Simulation summary

Q: What does ωB97X-D3(BJ) give for the reactant complex of the gas-phase protolysis Ru(Me-amd)2(CO)2 + CH3OH → Ru(Me-amd)(CH3O)(CO)2 + HMe-amd (singlet; HMe-amd: N,N'-dimethylacetamidine, Me-amd: N,N'-dimethylacetamidinate)?
A: The distance between the Ru and N atoms whose bond is broken in the reaction is 2.09 angstrom, the Mayer bond order (MBO) of the Ru–N bond cleaved during the reaction is 0.92, the distance between the H and O atoms whose bond is broken in the reaction is 0.98 angstrom, the Mayer bond order (MBO) of the H–O bond cleaved during the reaction is 0.91, the separation of the ruthenium and oxygen atoms between which the reaction forms a bond is 4.16 angstrom and the Ru-O Mayer bond order (bond formed by the reaction) is 0.00.

Q: What does ωB97X-D3(BJ) give for the gas-phase protolysis Ru(Me-amd)2(CO)2 + HCl → Ru(Me-amd)Cl(CO)2 + HMe-amd (HMe-amd: N,N'-dimethylacetamidine, Me-amd: N,N'-dimethylacetamidinate)?
A: The reacting Ru-N bond length in reactant 1 is 2.09 angstrom, the Mayer bond order of the reacting Ru-N bond in the first reactant is 1.02, the Ru partial charge in the first reactant (Hirshfeld scheme) is 0.42 e, the reacting H-Cl bond distance in reactant 2 is 1.28 angstrom and the Mayer bond index for the H-Cl bond that reacts in the second reactant is 0.99.